NaO₃ (sodium ozonide) (space group P2₁, #4), +1% uniaxial strain along [001]; HSE06 hybrid DFT (remark: doubtful: it relaxed to a cell whose proportions differ from the given one's by over 8%); calculated band gap Eg 0.00 eV
Zn₄SSe₂Te (space group Pmm2, #25); r2SCAN meta-GGA (remark: doubtful); directionally averaged hole effective mass (harmonic mean) 0.452 m_0
Hf₄InC₂As (space group P6̄m2, #187); MACE-MPA-0 (machine-learned potential); E_form -0.87 eV per atom
ScInAl₂N₄ (space group C2/m, #12), +1.6% biaxial strain in the (100) plane, other dimensions held; PET-OMat-S (machine-learned potential); E(ε) − E(0) 7.997 meV per atom; mean in-plane normal stress in the tension-positive convention 7.538 GPa
HfMoWC₂ (space group R3m, #160), on the lattice of HfTiWC2; HSE06 hybrid DFT; average DOS within approximately ±0.2 eV of the Fermi level 0.538 states/eV per atom
ZnPd₂Cu (space group Fm3̄m, #225), -1.6% biaxial strain in the (110) plane; DFT (PBEsol); lowest zone-centre optic mode frequency (negative when imaginary) 160.1 cm⁻¹
TiMoS₂Se₂ (space group P6̄m2, #187); r²SCAN+rVV10; average DOS within approximately ±0.2 eV of the Fermi level 0.396 states/eV per atom
GaAlN2 (space group P4/mmm), -1% biaxial strain in the (100) plane; PET-MAD-S 1.6 (machine-learned potential); E(ε) − E(0) 3.603 meV per atom; mean in-plane normal stress in the tension-positive convention -6.587 GPa
Ti₆Ga₂N (space group P3̄m1, #164); HSE06 hybrid DFT; V/N 14.7 A^3/atom
Ca₄PdZn (space group P4/mmm, #123); PET-OMat-S (machine-learned potential); V/N 29.5 A^3/atom
BaCaBiF (space group P4/nmm, #129); SevenNet-l3i5+D3(BJ) (machine-learned potential) (remark: without LO-TO splitting); highest optical phonon frequency at Γ 208 cm⁻¹
SbTe₂Se₃ (space group Pm, #6); r2SCAN meta-GGA (remark: doubtful: the cell and its end members may not have kept one structure); mixing energy relative to SbTe₅ and SbSe₅ in the P2/m structure -43.01 meV per atom
Pb₂Cd₂S₃Te (space group R3m, #160); DFT (PBEsol); V/N 30.7 A^3/atom
SrAgSb (space group P6₃/mmc, #194); DFT (PBEsol) (remark: without LO-TO splitting); highest optical phonon frequency at Γ 163 cm⁻¹
Mg₂SeTe (space group R3̄m, #166), -0.8% biaxial strain in the (0001) plane; WC; E(ε) − E(0) 1.008 meV per atom; mean in-plane normal stress in the tension-positive convention -0.879 GPa
SrAg₅ (space group P6/mmm, #191), -3% biaxial strain in the (11-20) plane; DFT (PBEsol); average DOS within approximately ±0.2 eV of the Fermi level 0.392 states/eV per atom; E(ε) − E(0) 13.30 meV per atom; mean in-plane normal stress in the tension-positive convention -3.645 GPa
ZrPdSi (space group P-6m2); DFT (PBEsol); Debye temperature (elastic) 417.9 K
Cd₂Zn₅S₄Se₃ (space group R3m, #160); DFT (PBEsol); CBM effective mass 0.12 m_0
Sc₂CoAg (space group P4/mmm, #123); PET-OMat-S (machine-learned potential) (remark: doubtful: it relaxed to a cell whose proportions differ from the given one's by over 8%); elastic constant C44 43.50 GPa; Poisson's ratio (Hill) 0.305; vL (polycrystal) 4.716 km s⁻¹; polycrystalline shear wave velocity 2.498 km s⁻¹; Debye temperature (elastic) 317.9 K
Fe₄AsP (space group Imma, #74); HSE06 hybrid DFT (remark: not the ground state; doubtful: it relaxed to a cell whose proportions differ from the given one's by over 8%); average DOS within approximately ±0.4 eV of the Fermi level 0.290 states/eV per atom; spin polarization around the Fermi energy -11.70 %; largest local spin magnetic moment μ_spin 3.388 Bohr magnetons
Zn₈S₃SeTe₄ (space group P3m1, #156); DFT (PBEsol); V/N 23.9 A^3/atom
Ca₂AlNO₂ (space group Cmc2₁, #36); r2SCAN meta-GGA; lowest zone-centre optic mode frequency (negative when imaginary) 103.4 cm⁻¹; direction-averaged optical dielectric constant 3.593; direction-averaged n(0) 1.895
Cs3RbPd2H8 (space group P-4); r2SCAN meta-GGA; frequency of the highest optical mode at Γ in the computed cell 1868 cm⁻¹; mixing energy relative to Cs₂PdH₄ and Rb₂PdH₄ in the P42/mnm structure 2.592 meV per atom
CaSn3Te4 (space group Pm-3m); SG4; calculated band gap Eg 0.00 eV
LiCuIn2Te4 (space group I-42m); evGW@r²SCAN; calculated band gap Eg 1.10 eV
FeRu₃Ga₁₂ (space group Amm2, #38); evGW0@r²SCAN; calculated minimum direct band gap 0.618 eV
Mg3AlGaO6 (space group R3m); DFT (PBEsol); modulus of rigidity (Hill average) 48.80 GPa; Hill Young's modulus EH 132.5 GPa; elastic constant C11 226.8 GPa; elastic constant C12 154.9 GPa; elastic constant C13 94.93 GPa
Y₃AgZn₂ (space group P4/mmm, #123); DFT (PBEsol); lowest zone-centre optic mode frequency (negative when imaginary) 75.73 cm⁻¹; ρab (phonon-limited, 300 K) 54.31 μΩ cm; ρph(300 K) along c 80.97 μΩ cm; electron-phonon coupling constant λ 0.483; conduction-electron mean free path at 300 K 3.072 nm
HfSnPtSe₆ (space group Cm, #8); r²SCAN+D3(BJ); directionally averaged hole effective mass (harmonic mean) 0.536 m_0
Mo₂Ga₂C (space group P6₃/mmc, #194); r2SCAN meta-GGA; average DOS within approximately ±0.2 eV of the Fermi level 0.391 states/eV per atom
InGa₅As₆ (space group P31m, #157), +3% uniaxial strain along [11-20], other dimensions held; r2SCAN meta-GGA (remark: without LO-TO splitting); highest optical phonon frequency at Γ 258 cm⁻¹
Rh3Zn (space group Pm-3m); DFT (PBEsol); V/N 13.4 A^3/atom